First-principles data

We ran DFT (r2SCAN) on a (100) slab of LiGaO2 (lithium metagallate) (Fd-3m, cubic) and found that its ionization energy is 6.0 eV. We ran DFT (r2SCAN) on Ni5CdB4 (C2/m) and found that its net magnetic moment is 0.0 μB/atom. When PbZrO4 (P2_1, monoclinic) is calculated with DFT (r2SCAN), the calculated band gap is 1.9 eV. We ran DFT (r2SCAN) on HgAl2S3 (P-3m1, trigonal) and found that its formation energy is -1.0 eV/atom. When Ti2Cr7FeAs6S2 (P-1, triclinic) is calculated with DFT (PBEsol), the bulk modulus is 146 GPa. When LiCdAl3As4 (P-43m, cubic) is calculated with r2SCAN+rVV10, the bulk modulus is 68 GPa. We ran DFT (r2SCAN) on CsCa2La2BiFe2TiO12 (P-1, triclinic) and found that its shear modulus is 31 GPa and its Young's modulus is 76 GPa. When NaInTe (Pnma) is calculated with DFT (r2SCAN), the density is 4.64 g/cm³, the energy above competing phases is 110 meV/atom and the cohesive energy is 2.54 eV/atom. We ran r2SCAN+rVV10 on YCuS2 (Pnma, orthorhombic) and found that its density is 4.39 g/cm³, its energy above competing phases is 19 meV/atom and its cohesive energy is 5.27 eV/atom. We ran DFT (r2SCAN) on ordered NiGe0.5Si0.5 (P2_1/c, monoclinic) and found that its density is 7.18 g/cm³, its energy above competing phases is 31 meV/atom, its cohesive energy is 4.83 eV/atom and its states at Fermi level is 0.27 per eV per atom. We ran DFT (r2SCAN) on TiTaW2 (Fm-3m, cubic) and found that its bulk modulus is 224 GPa. When BaCu3GeO (I4/mmm, tetragonal) is calculated with r2SCAN+rVV10, the net magnetic moment is 0.0 μB/atom.